Simulation summary

an excess Sn atom in non-crystalline Ti₃₇Al₂₇C₃₆ (largest-void insertion with ionic relaxation, mean of the per-site values) was studied in r2SCAN (remark: a learned potential made the glass), where its μ(Sn) at the equilibrium site equals 0.0 Bohr magnetons and its equilibrium distance between Sn and the closest atom equals 2.58 Å.